Computed values

1. cubic Y₂O₃(110) covered by bcc Cr(100): r²SCAN+rVV10 with HSE06 band edges (remark: this method failed a lab check: a barrier's change between two metals on one substrate) n-SBH 1.00 eV, p-SBH 4.68 eV